Np2Te5 in P42/nmc by optB86b-vdW -> electronic density of states near the Fermi level (within about 0.4 eV) 1.774 states/eV per atom, electron spin polarization in an energy window around EF 87.99 %
chromium trihydride in Pm-3m, No. 221 by rSCAN -> electronic density of states near the Fermi level (within about 0.2 eV) 0.170 states/eV per atom, avg. Fermi velocity vF 4.988 10⁵ m/s, electron spin polarization in an energy window around EF -40.34 %, max. atomic spin moment ms 2.611 Bohr magnetons
ErSb2O4Cl in P4/mmm, No. 123 by revPBE0 -> max. atomic spin moment ms 2.967 Bohr magnetons
GaB3N4 in Imm2, at 4 GPa by rev-vdW-DF2 -> average volume per atom 10 Å³ per atom
Y2IrPd3 in R-3m, No. 166, external pressure of 4 GPa by r²SCAN -> lattice constant a 5.288 angstrom, lattice parameter c 13.31 angstrom, density 10.65 g/cc, mean NN distance 2.805 angstrom, shortest Ir–X distance (X in the first shell) 2.693 angstrom, longest Ir–neighbour distance in the first coordination sphere 2.693 angstrom
Be2Zn5S7 in R3m, No. 160, under biaxial strain of +1% in the (0001) plane by PET-MAD-S 1.6 (machine-learned potential) -> average volume per atom 18 Å³ per atom
Ta12IrRh3 in Fm-3 by GGA-PBEsol -> formation energy from the elements -0.4 eV/atom
MgCd3S2Se2 in R3m by r²SCAN -> hole effective mass (harmonic mean over directions) 0.564 m_e
Sr2PdAg in Fm-3m, No. 225 by vdW-DF3-opt1 -> electronic density of states near the Fermi level (within about 0.2 eV) 0.513 states/eV per atom, avg. Fermi velocity vF 6.183 10⁵ m/s
NpRh2Ge2 in I4/mmm, No. 139, +4.5% axial strain in the [001] direction by r²SCAN -> electronic density of states near the Fermi level (within about 0.2 eV) 0.459 states/eV per atom, electron spin polarization in an energy window around EF 10.01 %, max. atomic spin moment ms 4.000 Bohr magnetons, strain energy per atom 13.93 meV/atom, uniaxial stress (+ tensile, − compressive) 5.262 GPa
Ti3Ru2Fe in P4/mmm, No. 123, external pressure of 12 GPa by r²SCAN -> electronic density of states near the Fermi level (within about 0.2 eV) 0.241 states/eV per atom
Ag2Te2Se in C2/m, No. 12 by HSE -> electronic density of states near the Fermi level (within about 0.2 eV) 0.376 states/eV per atom
MoMn2Al5 in I4/mmm, No. 139, -4.5% axial strain in the [100] direction by PBEsol+DMFT -> maximum long-time d-shell magnetic moment in the paramagnetic phase 2.286 Bohr magnetons, maximum equal-time d-shell moment 2.783 Bohr magnetons
D019 Ti3In in P63/mmc by PBEsol+DMFT -> maximum long-time d-shell magnetic moment in the paramagnetic phase 0.240 Bohr magnetons, maximum equal-time d-shell moment 1.693 Bohr magnetons, mass enhancement m*/m 1.310
PtSSe in I212121, No. 24 by optB88-vdW -> formation energy from the elements 0.1 eV/atom
Sr2CoGe in R3m, on the lattice of Sr2IrGe by r²SCAN (remark: doubtful: differences from other cells or methods may come from unequal k-meshes, smearings or other settings) -> Voigt–Reuss–Hill shear modulus 10.48 GPa, VRH-averaged elastic modulus E 26.51 GPa, elastic modulus C11 56.02 GPa, elastic modulus C12 16.44 GPa, elastic modulus C13 2.46 GPa, elastic modulus C33 28.81 GPa
HfV2C2 in Immm, No. 71, with the lattice vectors of TiV2C2 by LAK -> electronic density of states near the Fermi level (within about 0.2 eV) 0.329 states/eV per atom
Fe5Pt4Co in P4/mmm by EAM (force field) -> B0 193 GPa
PbSn4S5 in C2/m, No. 12 by PET-OMat-S (machine-learned potential) (remark: without LO-TO splitting) -> highest optical phonon frequency at Γ 209 cm-1
HfTiP in P-62m, No. 189, +1% uniaxial deformation along [11-20], cell otherwise fixed by r²SCAN -> mean NN distance 2.590 angstrom, shortest Hf–X distance (X in the first shell) 2.736 angstrom, longest Hf–neighbour distance in the first coordination sphere 3.039 angstrom
Ru4CoNi3 in Imm2, No. 44, external pressure of 5 GPa by GGA-PBEsol -> longest Ru–neighbour distance in the first coordination sphere 2.601 angstrom, volume change -1.671 %
Ca2Al2S5 in P-3m1, No. 164, with the lattice vectors of Ca2Al2Se5 by rev-vdW-DF2 -> elastic modulus C44 3.58 GPa
niobium oxytribromide in Aem2, No. 39 by HSE06+D3 -> average volume per atom 36 Å³ per atom
W3Sn in Pm-3n, No. 223 by PET-MAD-S 1.6 (machine-learned potential) -> B0 217 GPa